{"formula": "tetragonal intermetallic Zn₂ScPd₃", "sg": "P4/mmm", "xc": "DFT (PBEsol)", "remark": "without LO-TO splitting", "highest phonon wavenumber at q = 0 (without LO–TO splitting) [cm⁻¹]": 265}